bare Cu(111) vs. a-SiO2 (4.1 OH/nm²), initial uptake of trichloro(cyclopentadienyl)hafnium after the inhibitor aniline (100 Pa; a layer with a one-molecule gap in each cell wherever it stays), under 10 Pa of precursor / transition-state theory on r2SCAN+rVV10 (no better than guessing on published processes) (remark: this method missed its lab check on sticking probabilities; first steps on ideal surfaces, not a film's selectivity; one patch of a glass that a learned potential made; the slab has a lower form; this approach missed its lab check on selectivity; uptake on Cu(111) may be too low; uptake on SiO2 may be too low) / log10 of the relative uptake rate on Cu(111) versus SiO2 at 150 °C: -23.0 / log10 of the relative uptake rate on Cu(111) versus SiO2 at 250 °C: -18.4